[DFT-r2SCAN] O_i in a-InGaZnO4, charge 0, as a peroxide ion, with O bonded to Zn at 2.05 Å, Ga at 2.07 Å, and O bonded to Ga at 1.95 Å, Zn at 2.10 Å, In at 2.28 Å (remark: a learned potential made the glass): O–O bond length = 1.529 Å, ω_max of the defect (harmonic, host fixed) = 811 cm^-1, average Bader effective charge of the O in question = -0.73 e